First-principles data

- ordered Cd₀.₄Zn₀.₆S₀.₄Te₀.₆ in R3m, under 1.5 GPa pressure: HSE06 hybrid DFT (remark: without LO-TO splitting) top optical phonon 322 cm-1
- MnGaAl₂ in I4/mmm: DFT (PBEsol) density of states within about 0.2 eV of the Fermi level 0.363 states/eV per atom, mean Fermi velocity 3.943 10⁵ m/s, spin polarisation near the Fermi level 33.07 %, shear modulus (Hill average) 73.10 GPa, Young's modulus (Hill average) 181.9 GPa, elastic constant C11 201.5 GPa
- zinc-blende gallium(III) nitride: HSE06+BSE refractive index at 589 nm with excitons 2.549; vs experimental value: refractive index 2.5 (zincblende, at 413 nm)
- HfZr3O in Pm-3m: rSCAN density of states within about 0.2 eV of the Fermi level 0.705 states/eV per atom
- ordered ThNBr₀.₂₅Cl₀.₇₅ in I4mm: LAK hole mass (harmonic mean over directions) 1.170 m_e
- SrNiGe₃ in I4mm: HSE06 hybrid DFT energy of formation -0.45 eV/atom
- ordered PbSe₀.₅Te₀.₂₅S₀.₂₅ in Cm: optB86b-vdW (remark: doubtful) hole mass (harmonic mean over directions) 0.144 m_e
- TaRuNiCu in P1̄: rev-vdW-DF2 density of states within about 0.4 eV of the Fermi level 0.357 states/eV per atom